transition-state theory on HSE06//r2SCAN+rVV10 with r2SCAN+rVV10's prefactor predicts that a single Ti adatom on bare Si(100), with buckled dimers (p(2×2)) (remark: the same calculation in r2SCAN+rVV10 missed its lab check on barriers; assumes that the spin changes freely along the path) has an adatom hop rate per path along the easy diffusion direction at 25 °C of 0.00015 s⁻¹, an adatom hop rate per path along the easy diffusion direction at 100 °C of 0.35 s⁻¹, an adatom hop rate per path along the easy diffusion direction at 250 °C of 2500 s⁻¹ and an adatom hop rate per path along the easy diffusion direction at 400 °C of 350000 s⁻¹.

RPBE//rev-vdW-DF2 predicts that O transfer from adsorbed cyclo[CH(O)CH2CH2CHCHCH2CH2CH] to the Ir(111) surface to form adsorbed cod (cod: 1,5-cyclooctadiene) (remark: not checked against measurements) has a reaction energy for separately adsorbed reactants and products of -0.31 eV.